Calculated properties

| Compound | Symmetry | System | Theory | Result |
|---|---|---|---|---|
| Rh3P2(111) | P-4m2 | top layer P, then Rh | r²SCAN | γ_surf 1.44 J/m^2 |
| Ruddlesden-Popper Ca2MnO4(001) | I41/acd | top layer O, then Ca | r²SCAN+U | site-projected magnetic moment of the outermost Mn atoms 2.51 Bohr magnetons |
| Ba2LaSbO6 | R-3 | Zr on La's site | HSE | (-/+) thermodynamic transition level above the valence band edge 4.24 eV; (-/+) thermodynamic transition level below the conduction band edge 1.61 eV; (3-/-) thermodynamic transition level above the valence band edge 4.29 eV; (3-/-) thermodynamic transition level below the conduction band edge 1.57 eV |
| Nb2GaC MAX phase | P63/mmc | neutral Nb vacancy, Nb-rich | r²SCAN | E_form 3.42 eV |